According to ωB97M-V//ωB97X-D3(BJ), gaseous Nb(NtBu)H (name: (tert-butylimido)hydridoniobium) (remark: not checked against measurements) has a vertical ionization energy of 6.60 eV and an IP_ad of 6.51 eV.
According to r2SCAN-D4//ωB97X-D3(BJ), gaseous LaCl2(NHMe) (name: dichloro(methylamido)lanthanum) (remark: not checked against measurements) has a vertical ionization energy of 8.65 eV, an IP_ad of 7.79 eV, a vertical electron affinity of 0.91 eV, an adiabatic electron affinity of 0.96 eV and a vertical detachment energy of the anion of 1.07 eV.
At the B2GP-PLYP-D3(BJ)//ωB97X-D3(BJ) level, gaseous GeCl3Br (name: bromotrichlorogermane) shows a vertical ionization energy of 11.34 eV.
According to B2GP-PLYP-D3(BJ)//ωB97X-D3(BJ), gaseous Co(CO)(NO)(CNMe) (name: carbonyl(methyl isocyanide)(nitrosyl)cobalt) (remark: an electronic state is unsure) has a vertical ionization energy of 7.55 eV.
According to ωB97M-V//ωB97X-D3(BJ), gaseous GaH2(OEt) (name: ethoxodihydridogallium) (remark: not checked against measurements) has a vertical ionization energy of 10.02 eV, an IP_ad of 9.16 eV, an adiabatic electron affinity of 0.24 eV and a vertical detachment energy of the anion of 1.11 eV.
At the r2SCAN-D4//ωB97X-D3(BJ) level, gaseous NHEt (name: ethylaminyl radical) (remark: not checked against measurements) shows a vertical ionization energy of 10.05 eV, an adiabatic ionization potential with rearrangement of the cation of 5.46 eV, a vertical electron affinity of 0.23 eV and a vertical detachment energy of the anion of 0.44 eV.
According to PBE0-D3(BJ)//ωB97X-D3(BJ), gaseous GeMeBr2 (name: dibromo(methyl)germanium) (remark: not checked against measurements) has a vertical ionization energy of 8.47 eV, an IP_ad of 7.48 eV, a vertical electron affinity of 2.04 eV, an adiabatic electron affinity of 2.87 eV and a vertical detachment energy of the anion of 3.42 eV.
According to ωB97M-V//ωB97X-D3(BJ), gaseous Zr(OMe)4(NH3) (name: amminetetramethoxozirconium) (remark: not checked against measurements) has a vertical ionization energy of 9.28 eV and an IP_ad of 8.10 eV.
According to CCSD(T)//ωB97X-D3(BJ), gaseous BH(OtBu) (name: (tert-butoxo)hydridoboron) (remark: not checked against measurements) has a vertical ionization energy of 7.39 eV, an IP_ad of 5.78 eV, an adiabatic electron affinity of 0.08 eV and a vertical detachment energy of the anion of 0.38 eV.
According to B2GP-PLYP-D3(BJ)//ωB97X-D3(BJ), gaseous SnFBr (name: bromofluorotin) (remark: not checked against measurements) has a vertical ionization energy of 10.26 eV, an IP_ad of 10.13 eV, a vertical electron affinity of 1.18 eV, an adiabatic electron affinity of 1.39 eV and a vertical detachment energy of the anion of 1.51 eV.
At the B2GP-PLYP-D3(BJ)//ωB97X-D3(BJ) level, gaseous MoCl6 (name: molybdenum hexachloride) (remark: not checked against measurements; spin-contaminated) shows a vertical ionization energy of 11.04 eV.
According to ωB97M-V//ωB97X-D3(BJ), gaseous GaClBr2 (name: dibromochlorogallium) has a vertical ionization energy of 11.07 eV.
According to r2SCAN-D4//ωB97X-D3(BJ), gaseous GeFI3 (name: fluorotriiodogermane) (remark: this method's mean absolute error is over its lab check's limit) has a vertical ionization energy of 9.20 eV.
According to ωB97M-V//ωB97X-D3(BJ), gaseous AlMe(O2CH) (name: (formato)(methyl)aluminium) (remark: not checked against measurements) has a vertical ionization energy of 7.19 eV, an IP_ad of 6.15 eV, a vertical electron affinity of 0.60 eV, an adiabatic electron affinity (anion optimises to a rearranged structure) of 1.21 eV and a VDE (rearranged anion) of 2.15 eV.
According to B2GP-PLYP-D3(BJ)//ωB97X-D3(BJ), gaseous CuCl(NH3) (name: amminechlorocopper) (remark: not checked against measurements; the double hybrid and the other functionals disagree; an electronic state is unsure) has a vertical ionization energy of 9.70 eV and an IP_ad of 9.74 eV.
According to ωB97M-V//ωB97X-D3(BJ), gaseous Ni(vtms)(CO)2 (name: dicarbonyl(vinyltrimethylsilane)nickel) (remark: not checked against measurements; the double hybrid and the other functionals disagree) has a vertical ionization energy of 7.66 eV and an IP_ad of 7.07 eV.